Calculated properties

ωB97M-V//ωB97X-D3(BJ) run on gaseous In(NCO)2, name: bis(isocyanato)indium finished: In 5s share of the extra electron's orbital in the relaxed anion = 50 %, N 2p share of the extra electron's orbital in the relaxed anion = 17 %, In 5p share of the extra electron's orbital in the relaxed anion = 15 %, O 2p share of the extra electron's orbital in the relaxed anion = 8 %, root-mean-square radius of the extra electron's orbital in the relaxed anion = 2.3 Å
ωB97M-V//ωB97X-D3(BJ) run on gaseous InCl2(NEt2), name: dichloro(diethylamido)indium finished: In 5s share of the extra electron's orbital in the relaxed anion = 33 %, In 5p share of the extra electron's orbital in the relaxed anion = 24 %, Cl 3p share of the extra electron's orbital in the relaxed anion = 16 %, N 2p share of the extra electron's orbital in the relaxed anion = 15 %, share of the extra electron's orbital in the relaxed anion that lies outside the free atoms' occupied shells = 7 %, root-mean-square radius of the extra electron's orbital in the relaxed anion = 2.2 Å
ωB97M-V//ωB97X-D3(BJ) run on gaseous InCl(OMe), name: chloro(methoxo)indium finished: In 5s share of the extra electron's orbital in the relaxed anion = 46 %, In 5p share of the extra electron's orbital in the relaxed anion = 18 %, O 2p share of the extra electron's orbital in the relaxed anion = 14 %, Cl 3p share of the extra electron's orbital in the relaxed anion = 14 %, root-mean-square radius of the extra electron's orbital in the relaxed anion = 2.1 Å
ωB97M-V//ωB97X-D3(BJ) run on gaseous InCl2(Me-amd), name: dichloro(N,N'-dimethylacetamidinato)indium finished: In 5s share of the extra electron's orbital in the relaxed anion = 38 %, In 5p share of the extra electron's orbital in the relaxed anion = 24 %, Cl 3p share of the extra electron's orbital in the relaxed anion = 19 %, N 2p share of the extra electron's orbital in the relaxed anion = 8 %, share of the extra electron's orbital in the relaxed anion that lies outside the free atoms' occupied shells = 5 %, root-mean-square radius of the extra electron's orbital in the relaxed anion = 2.2 Å
ωB97M-V//ωB97X-D3(BJ) run on gaseous In(OH)3, name: trihydroxoindium finished: In 5s share of the extra electron's orbital in the relaxed anion = 39 %, O 2p share of the extra electron's orbital in the relaxed anion = 24 %, In 5p share of the extra electron's orbital in the relaxed anion = 23 %, share of the extra electron's orbital in the relaxed anion that lies outside the free atoms' occupied shells = 9 %, root-mean-square radius of the extra electron's orbital in the relaxed anion = 2.0 Å
ωB97M-V//ωB97X-D3(BJ) run on gaseous InCl(NEt2), name: chloro(diethylamido)indium finished: In 5s share of the extra electron's orbital in the relaxed anion = 42 %, In 5p share of the extra electron's orbital in the relaxed anion = 23 %, N 2p share of the extra electron's orbital in the relaxed anion = 13 %, Cl 3p share of the extra electron's orbital in the relaxed anion = 11 %, root-mean-square radius of the extra electron's orbital in the relaxed anion = 2.1 Å
ωB97M-V//ωB97X-D3(BJ) run on gaseous InCl(OH)2, name: chlorodihydroxoindium finished: In 5s share of the extra electron's orbital in the relaxed anion = 40 %, In 5p share of the extra electron's orbital in the relaxed anion = 22 %, O 2p share of the extra electron's orbital in the relaxed anion = 16 %, Cl 3p share of the extra electron's orbital in the relaxed anion = 10 %, share of the extra electron's orbital in the relaxed anion that lies outside the free atoms' occupied shells = 8 %, root-mean-square radius of the extra electron's orbital in the relaxed anion = 2.0 Å
ωB97M-V//ωB97X-D3(BJ) run on gaseous InCl2(OtBu), name: (tert-butoxo)dichloroindium finished: In 5s share of the extra electron's orbital in the relaxed anion = 38 %, In 5p share of the extra electron's orbital in the relaxed anion = 26 %, Cl 3p share of the extra electron's orbital in the relaxed anion = 21 %, O 2p share of the extra electron's orbital in the relaxed anion = 6 %, share of the extra electron's orbital in the relaxed anion that lies outside the free atoms' occupied shells = 6 %, root-mean-square radius of the extra electron's orbital in the relaxed anion = 2.1 Å
ωB97M-V//ωB97X-D3(BJ) run on gaseous InBr3(thf), name: tribromo(tetrahydrofuran)indium finished: In 5s share of the extra electron's orbital in the relaxed anion = 41 %, Br 4p share of the extra electron's orbital in the relaxed anion = 40 %, In 5p share of the extra electron's orbital in the relaxed anion = 12 %, share of the extra electron's orbital in the relaxed anion that lies outside the free atoms' occupied shells = 4 %, root-mean-square radius of the extra electron's orbital in the relaxed anion = 2.5 Å
ωB97M-V//ωB97X-D3(BJ) run on gaseous [InCl3]2, name: indium trichloride dimer finished: In 5s share of the extra electron's orbital in the relaxed anion = 44 %, Cl 3p share of the extra electron's orbital in the relaxed anion = 35 %, In 5p share of the extra electron's orbital in the relaxed anion = 15 %, share of the extra electron's orbital in the relaxed anion that lies outside the free atoms' occupied shells = 5 %, root-mean-square radius of the extra electron's orbital in the relaxed anion = 2.2 Å
ωB97M-V//ωB97X-D3(BJ) run on gaseous InCl3(NHMe2), name: trichloro(dimethylamine)indium finished: In 5s share of the extra electron's orbital in the relaxed anion = 43 %, Cl 3p share of the extra electron's orbital in the relaxed anion = 34 %, In 5p share of the extra electron's orbital in the relaxed anion = 16 %, share of the extra electron's orbital in the relaxed anion that lies outside the free atoms' occupied shells = 4 %, root-mean-square radius of the extra electron's orbital in the relaxed anion = 2.3 Å